* Pd7Te (Fm-3m): r²SCAN mass per unit volume 11.56 g/cc, energy above the lowest-energy combination of other phases 40 meV atom⁻¹, cohesive energy per atom 3.99 eV/atom, density of states at the Fermi level 1.29 per eV per atom